the reaction C2H4* → 2 CH2* on Si-terminated C49-TiSi2(021) (axes a < c < b) was studied in r²SCAN+rVV10//rev-vdW-DF2 (remark: the same calculation in rev-vdW-DF2 missed its lab check), where its energy barrier for the surface reaction from the adsorbed initial state equals 0.85 eV and its apparent activation energy relative to the gas-phase reactant equals -0.56 eV.

Within LAK on r²SCAN geometries, a Ga atom (bonded to 5 O at 1.87 to 2.14 Å) in amorphous Ga2O3 (defect-free, quenched sample 3) (remark: such values missed their lab check; a learned potential made the glass) is found to have a nuclear quadrupole coupling constant C_Q of ⁷¹Ga of -17.7 MHz.

The etch step (*Ge)2(*GeH)SiH + F2(g) → (*Ge)(*GeH)SiHF + *GeF (F2 breaking the Si-Ge back bond; Ge in place of three of the site's Si neighbours) on Si(100)-(2×1) surface with every surface dimer terminated by one H per atom (1.18 nm² cell) was studied in rev-vdW-DF2//r²SCAN+rVV10 (remark: not checked against measurements), where its ΔE from the separated reactants to the product equals -5.98 eV.

Ru self-diffusion along the coincidence interface of Ru(0001) with Si-terminated 3C-SiC(111) (matched at 4:3 surface cells, rotated by 30°, SiC strained by 1.4% and 1.4%) was studied in DFT (PBEsol) (remark: the same calculation in r2SCAN missed its lab check; an idealized interface), where its v_Ru migration energy, [2-1-10] direction equals 1.62 eV, its v_Ru migration energy, [01-10] direction equals 1.62 eV, its Ru self-interstitial E<sub>m</sub> ∥ [2-1-10] equals 1.29 eV and its Ru self-interstitial E<sub>m</sub> ∥ [01-10] equals 1.29 eV.